DFT results

With HSE06//r²SCAN+rVV10, we obtain for initially clean AlN(10-10) with 4.3 nm⁻² of N replaced, each by 3 Cl (0.93 nm² cell) (remark: a rebuilt layer, which a real surface needn't reach) a valence band edge of the top half of the slab, referenced to the vacuum level of -7.95 eV and a lowest unoccupied eigenvalue of the upper half of the slab, aligned to the vacuum level of -3.10 eV. With HSE06//r²SCAN+rVV10, we obtain for OH-covered am-Al2O3 in a rearranged geometry, with 0.9 × 10¹⁴ OH/cm² replaced by Cl (1.11 nm² cell) (remark: one patch of a glass that a learned potential made) a valence band edge of the top half of the slab, referenced to the vacuum level of -7.02 eV and a lowest unoccupied eigenvalue of the upper half of the slab, aligned to the vacuum level of -1.72 eV. Calculations on a rearranged form of amorphous Si3N4 with NH2 and NH, after replacing 3.4 NH2 per nm² by F (1.16 nm² cell) with r²SCAN+rVV10 (remark: one patch of a glass that a learned potential made) yield a valence band edge of the top half of the slab, referenced to the vacuum level of -6.43 eV and a lowest unoccupied eigenvalue of the upper half of the slab, aligned to the vacuum level of -1.95 eV. Calculations on Si0.5Ge0.5(100)-(2×1), with one H on each dimer atom, after replacing 6.5 H per nm² by I (1.23 nm² cell) with HSE06//r²SCAN+rVV10 (remark: one random arrangement of the alloy; r2SCAN+rVV10 missed its lab check on level shifts) yield a valence band edge of the top half of the slab, referenced to the vacuum level of -5.83 eV and a lowest unoccupied eigenvalue of the upper half of the slab, aligned to the vacuum level of -4.24 eV. With HSE06//r²SCAN+rVV10, we obtain for amorphous HfO2 with 7.5 oxygen atoms per nm² of its clean surface exchanged for chlorine at 2 Cl per O (1.20 nm² cell) (remark: a rebuilt layer, which a real surface needn't reach; one patch of a glass that a learned potential made; the slab may be too thin) a valence band edge of the top half of the slab, referenced to the vacuum level of -8.94 eV and a lowest unoccupied eigenvalue of the upper half of the slab, aligned to the vacuum level of -4.57 eV. With r²SCAN+rVV10, we obtain for initially clean MgO(100) with 11.4 nm⁻² of O replaced, each by 2 F (1.41 nm² cell) (remark: a rebuilt layer, which a real surface needn't reach; the slab may be too thin) a valence band edge of the top half of the slab, referenced to the vacuum level of -6.87 eV and a lowest unoccupied eigenvalue of the upper half of the slab, aligned to the vacuum level of -1.33 eV. With r²SCAN+rVV10, we obtain for OH-terminated a-InGaZnO4 with 6.9 HCl/nm² adsorbed (rearranged structure) (1.16 nm² cell) (remark: a rebuilt layer, which a real surface needn't reach; one patch of a glass that a learned potential made) a valence band edge of the top half of the slab, referenced to the vacuum level of -7.91 eV and a lowest unoccupied eigenvalue of the upper half of the slab, aligned to the vacuum level of -5.31 eV. With HSE06//r²SCAN+rVV10, we obtain for a rearranged form of bare β-Ga2O3(010), after replacing 7.3 O per nm² by 2 Cl each (1.37 nm² cell) (remark: a rebuilt layer, which a real surface needn't reach) a valence band edge of the top half of the slab, referenced to the vacuum level of -8.94 eV and a lowest unoccupied eigenvalue of the upper half of the slab, aligned to the vacuum level of -4.24 eV.